Simulation summary

Q: What does SevenNet-0 (machine-learned potential) give for AuBiInNi2 (space group P3m1, no. 156)?
A: The polycrystalline shear modulus in the Voigt-Reuss-Hill approximation is 17.47 GPa, the VRH Young's modulus is 49.38 GPa, the C11 is 132.8 GPa, the C12 is 100.5 GPa, the C13 is 73.49 GPa and the C33 is 109.3 GPa.

Task: estimate the DFT (PBEsol) result for a (110) slab of Si4TiZr (space group F222, no. 22) (thickness t = 4.2 Å).
Answer: average nearest-neighbour interatomic distance 2.460 angstrom, slab thickness between the outermost nuclei 2.994 angstrom and closest atom–atom distance 2.385 angstrom

Q: What does DFT (PBEsol) give for the (010) surface of BiSI (space group Pnma) (6.2 Å film)?
A: The ionization energy is 5.45 eV.
As measured, BiSI (Pnma) has an ionisation energy of 6.1 eV (approximate, BiOI contamination on sample surface).

Q: What does DFT (PBE) give for a (010) slab of As6Ga5In (space group Cm, no. 8) (thickness t = 6.2 Å)?
A: The average nearest-neighbour interatomic distance is 2.503 angstrom, the slab thickness between the outermost nuclei is 4.853 angstrom and the closest atom–atom distance is 2.477 angstrom.